Simulation summary

## hydroxylated monoclinic ZrO2(-111), with 4.5 bridging OH per nm², surface Zr atom (bonded to 6 O, and to N of the adsorbate; 1.5 Å below the adsorbate-free surface's top heavy atom; one of 2 alike) beside the adsorbed product of the step O-H* + Hf(NMe2)4 → O-Hf(NMe2)3* + HNMe2, coverage 0.75 per nm²
PBEsol ΔSCF on r2SCAN+rVV10 geometries results
remark: its lab check passed, but had no case like this; the product may have lower forms; less sure for a transition metal in a compound
zirconium 3d5/2 core-electron binding energy shift (ΔCEBE) from the same level in the substrate: -0.08 eV

## p(2×2)-O/Ir(111) (0.25 ML, fcc hollow), Zr atom (bonded to 4 Cl, and to O and Ir of the surface) of intact adsorbed ZrCl4, coverage 0.98 per nm²
PBEsol ΔSCF on r2SCAN+rVV10 geometries results
remark: not checked against measurements; less sure for a transition metal in a compound
work-function-corrected Zr 3d5/2 binding energy shift vs. Zr with 4 bonded Cl neighbours in ZrCl<sub>4</sub> vapour (Φ of the adsorbate-free surface added): -2.48 eV

## amorphous InGaZnO4 with 6.9 OH per nm², Zr atom (in Cl2HOZr; bonded to O and 2 Cl, and to 2 O of the surface) of the adsorbed product of the step O-ZrCl3* + H2O → O-ZrCl2(OH)* + HCl (earlier: ZrCl4 binds at O-H and loses Cl as HCl), coverage 0.86 per nm²
PBEsol ΔSCF on r2SCAN+rVV10 geometries results
remark: not checked against measurements; one small patch, and a learned potential made the glass; the surface is metastable, as it has a lower form; the product may have lower forms; less sure for a transition metal in a compound
Zr 3d5/2 binding energy shift relative to Zr bonded to 4 Cl in gas-phase ZrCl<sub>4</sub>: -3.05 eV

## amorphous SiO2 with 4.1 OH per nm², Zr atom (in C8H26N4Zr; bonded to 4 N, and to 2 O of the surface) of reacted Zr(NMe2)4 (turned into C8H26N4Zr (with H2 from the slab, on O)), coverage 0.69 per nm²
PBEsol ΔSCF on r2SCAN+rVV10 geometries results
remark: not checked against measurements; one small patch, and a learned potential made the glass; the surface is metastable, as it has a lower form; other products may be lower; less sure for a transition metal in a compound
core-level Zr 3d5/2 binding-energy shift (relative to Zr bonded to 4 N in gaseous Zr(NMe2)4): 1.28 eV

## Mo(110) surface with a 1/2 ML (2×1) oxygen overlayer in threefold sites, Zr atom (bonded to 4 N, and to 2 O of the surface) of intact adsorbed Zr(NMe2)4, coverage 0.89 per nm²
r2SCAN ΔSCF on r2SCAN+rVV10 geometries results
remark: not checked against measurements; partly dissociated, with a bond stretched by over 18%; less sure for a transition metal in a compound
core-level Zr 3d5/2 binding-energy shift (relative to Zr bonded to 4 N in gaseous Zr(NMe2)4, after adding the adsorbate-free surface's work function): 0.70 eV
initial-state part of the Zr 3d5/2 shift (relative to Zr bonded to 4 N in gaseous Zr(NMe2)4, after adding the adsorbate-free surface's work function): 2.74 eV
final-state (screening) part of the Zr 3d5/2 shift (relative to Zr bonded to 4 N in gaseous Zr(NMe2)4, after adding the adsorbate-free surface's work function): -2.04 eV